DFT results

trigonal ordered HfS1.5Se0.5 in P-3m1, #164 | DFT-LDA | calculated bandgap 0.61 eV
NbRu2Pt in P4/mmm | MS-PBEl | calculated bandgap 0.00 eV